Task: estimate the r²SCAN result for aluminium (Al) (Fm-3m, #225) (uniaxial tension along [100] superimposed on a constant hydrostatic pressure of 8 GPa, other stress components relaxed, stress and strain relative to the hydrostatic state) (remark: past the first instability in r2SCAN).
Answer: minimum Al–Al distance at maximum stress among atoms that are neighbors in the unstrained crystal 2.61 Å and max. Al-Al interatomic distance at max. stress (zero-strain neighbor list) 3.21 Å

Q: What does r²SCAN give for the Σ31 (7-32)[11-2] symmetric tilt grain boundary in CsCl-type RuAl?
A: The d_min(Al-Al) is 2.47 Å, the shortest Al–Ru interatomic distance is 2.37 Å and the d_min(Ru-Ru) is 2.29 Å.

Q: What does r²SCAN give for the Σ9 (221)[1-10] symmetric tilt grain boundary in L12 Al3Sc?
A: The d_min(Al-Al) is 2.59 Å, the shortest Al–Sc interatomic distance is 2.83 Å and the d_min(Sc-Sc) is 3.93 Å.

Task: estimate the r²SCAN result for the Σ9 (114)[1-10] symmetric tilt grain boundary in CsCl-type NiAl.
Answer: d_min(Al-Al) 2.61 Å, shortest Al–Ni interatomic distance 2.33 Å and d_min(Ni-Ni) 2.57 Å

Q: What does r²SCAN give for the Σ3 asymmetric tilt grain boundary with (11-1) and (-1-15) boundary planes about the [1-10] axis in CsCl-type IrAl?
A: The d_min(Al-Al) is 2.65 Å, the shortest Al–Ir interatomic distance is 2.47 Å and the d_min(Ir-Ir) is 2.69 Å.

Task: estimate the r²SCAN result for the (11-23) twin boundary in corundum Al2O3.
Answer: nearest-neighbour Al–Al distance 2.46 Å, minimum Al-O distance 1.73 Å and nearest-neighbour O–O distance 2.47 Å

Task: estimate the r²SCAN result for PtAl2 (Fm-3m) (fluorite-type structure, in shear on (001) along [100], other stresses relaxed) (remark: past the first instability in r2SCAN).
Answer: minimum Al–Al distance at maximum stress among atoms that are neighbors in the unstrained crystal 2.84 Å, max. Al-Al interatomic distance at max. stress (zero-strain neighbor list) 3.23 Å, shortest interatomic distance d(Pt–Al) at the highest stress for pairs that were neighbours before straining 2.54 Å and max. Pt-Al interatomic distance at max. stress (zero-strain neighbor list) 2.58 Å

Task: estimate the r²SCAN result for the Σ37 (610)[001] symmetric tilt grain boundary in CsCl-type RhAl.
Answer: d_min(Al-Al) 2.62 Å, shortest Al–Rh interatomic distance 2.45 Å and d_min(Rh-Rh) 2.59 Å

Task: estimate the rev-vdW-DF2 result for sigma-Ta₂Al (P4₂/mnm, #136).
Answer: nearest-neighbor Al-Al distance 2.682 Å, minimum Al-Ta distance 2.774 Å and nearest-neighbor Ta-Ta distance 2.577 Å